Calculated properties

SrCa4Mg in P4/mmm / PET-MAD-S 1.6 (machine-learned potential) / shear modulus (Hill average): 10.98 GPa / Young's modulus (Hill average): 27.15 GPa / elastic constant C11: 31.29 GPa / elastic constant C12: 4.79 GPa / elastic constant C13: 14.74 GPa / elastic constant C33: 23.72 GPa